compound	system	method	remark	energy of the initial state relative to the neutral dangling bond alone, H2 in the gas and a hole at the valence edge of Si0.75Ge0.25 [eV]	energy of the transition state relative to the neutral dangling bond alone, H2 in the gas and a hole at the valence edge of Si0.75Ge0.25 [eV]	energy of the final state relative to the neutral dangling bond alone, H2 in the gas and a hole at the valence edge of Si0.75Ge0.25 [eV]
a Si dangling bond (backed by three O) near the interface of nitrided SiO2 on Si0.75Ge0.25(110) strained to Si	6.1 Å into the amorphous SiO2 from interface 1, total charge +1, reaction: Si-H + H on an anion → bare Si + H2	r2SCAN	one path at one site in one model; the same calculation in HSE06 missed its lab check	-0.32	0.15	-0.01